Crystal; Space group; System; Theory; Remark; Result; experimental value
Rb2CuRhCl6; Fm-3m; -; r2SCAN; -; "mean phonon frequency (Rb) 72 cm-1; mean phonon frequency (Cu) 88 cm-1; mean phonon frequency (Rh) 176 cm-1; mean phonon frequency (Cl) 154 cm-1"; -
Zn3ScAlO6; R3m; T/K = 600; r2SCAN; -; "lattice thermal conductivity (a) 12 W/(m K); lattice thermal conductivity (b) 12 W/(m K); lattice thermal conductivity (c) 4.7 W/(m K)"; -
BaCuFeF7; Cc; -; r2SCAN+U; -; "highest phonon frequency 593 cm-1; highest longitudinal phonon frequency at gamma 593 cm-1; mean phonon frequency 254 cm-1; Debye temperature of the mean phonon frequency 487 K; widest phonon gap 0 cm-1; zero point energy 47.2 meV/atom"; -
Ca3TeS2; P-3m1; hole carriers; HSE06+SOC; -; "highest power factor over relaxation time (300 K) 4.4 ×10¹⁰ W/(m K² s); highest power factor over relaxation time (600 K) 8.6 ×10¹⁰ W/(m K² s); highest power factor over relaxation time (900 K) 12 ×10¹⁰ W/(m K² s)"; -
CuSn2As3; Cc; -; r2SCAN+SOC; The undoped crystal's own electrons and holes change the coefficient by 10 μV/K or more up to 10¹⁹ per cm³ at 300 K, up to 10²⁰ at 600 K and up to 10²⁰ at 900 K, and the second set's often at heavier doping and lower temperature too. Those values, of which some even have their sign reversed, hang on the overlap, and on giving electrons and holes the same relaxation time. r2SCAN can close a real gap; "undoped Seebeck coefficient (third, 300 K) -64 μV/K; undoped Seebeck coefficient (third, 600 K) -97 μV/K; undoped Seebeck coefficient (third, 900 K) -87 μV/K"; -
IrPdB; Fdd2; -; r2SCAN; -; "percent change of axes for 1 percent of volume (a) 0.36; percent change of axes for 1 percent of volume (b) 0.33; percent change of axes for 1 percent of volume (c) 0.31"; -
SiO2; C2/m; -; r2SCAN; has imaginary modes; "electronic permittivity 2.02; refractive index 1.42; birefringence 0.014; reflectance below the gap 0.030; electronic polarisability 2.99 Å³ per formula unit; highest polar longitudinal frequency 1273 cm-1"; "SiO2 (phase not stated): electronic permittivity = 2.3 (from n squared); SiO2 (quartz, P3121): refractive index = 1.5442 (at 589 nm, 293 K), size of the birefringence = 0.0091 (single crystal, at 589 nm, positive uniaxial)"
Mg2HgS3; Fdd2; -; r2SCAN; -; volume 23.7 Å³ per atom; -